DFT results

amorphous SiO₂ with an areal fluorine density of 4.1 atoms/nm², etch step (*O)SiF3 + HCl(g) → *OH + SiClF3(g) (HCl breaking the last Si-O back bond; once the site has reacted with 2 HF), initial coordination shell of the reacting Si: 3 F at 1.56, 1.57 and 1.57 Å plus 1 O at 1.60 Å, scissile bond 1.60 Å, supercell area 1.45 nm² | r²SCAN+rVV10 (remark: this method missed its lab check on barriers; one patch of a glass that a learned potential made; one site of one small amorphous model; the surface is metastable, as it has a lower form) | activation barrier (from the adsorbed state) 1.34 eV | transition-state energy (relative to the separated reactants) 1.08 eV | reverse barrier (from the adsorbed products) 0.93 eV | overall barrier (largest rise from any state to a later one, desorption included) 1.34 eV
fluorinated monoclinic HfO₂ (001) bearing 7.6 bridge-bonded F/nm², then modified by 5.7/nm² substitutions of 2 F for an O, recoil ejection of F from the surface, F atom 2.37 Å below the topmost atom, with 3 F-Hf bonds to the surface, 16.62 eV recoil along the outward surface normal, 1.06 nm² cell, 0 K, single trajectory | r²SCAN molecular dynamics | force pulling the F back (at 4.18 fs) 2.71 eV/Å | force pulling the F back (at 8.55 fs) 7.42 eV/Å | force pulling the F back (at 12.65 fs) 9.57 eV/Å | force pulling the F back (at 18.45 fs) 4.60 eV/Å | force pulling the F back (at 25.92 fs) 2.59 eV/Å | force pulling the F back (at 34.25 fs) 1.95 eV/Å
hydroxylated α-Al₂O₃(0001) (15.3 bridging OH/nm²), surface O atom (bonded to H and 2 Al, and to Ta of the adsorbate; donating 2 H bonds to O; 0.2 Å above the adsorbate-free surface's top heavy atom) beside intact adsorbed Ta(NtBu)(NMe2)3, adsorbed at a surface density of 0.73 × 10¹⁴ per cm² | HSE06 ΔSCF on r²SCAN+rVV10 geometries (remark: its lab check passed, but had no case like this) | core-level O 1s binding energy (from the vacuum level of the adsorbate-free surface, calibrated to one measured line) 535.49 eV | core-level O 1s binding-energy shift (relative to the substrate's own line) 1.33 eV
the reaction MoH2Cp2* → MoH2(Cp)* + (Cp)* on Mo(110) precovered with 10.3 CO per nm², 1.75 nm² cell | rev-vdW-DF2 (remark: this method missed its lab check on clean surfaces' barriers; an adsorbate's ring lies on the surface, and has nearly left its metal; an adsorbed state may be short-lived; the saddle has no imaginary mode on a rigid slab) | activation barrier from the adsorbed reactant 0.57 eV
F diffusion into the Ru(101̄1) surface, 1.5 F atoms/nm², from the lowest-energy site within 2.15 Å below the surface to the lowest-energy site at a depth of 2.15–4.3 Å | RPBE on rescaled rev-vdW-DF2 geometries (remark: not checked against measurements; the saddle leads to a state with a displaced host atom; not the effective barrier, as the route passes a lower minimum that would trap the atom) | energy of the saddle point relative to the starting site (without zero-point energy) 0.17 eV